Calculated properties

DFT (r2SCAN) gives an Ir3Sb/a-HfO2 gate stack (remark: a learned potential made the glass) a vacuum WF of the gate electrode with the dielectric removed of 4.526 eV and an unrelaxed W_sep of 0.281 J m-2.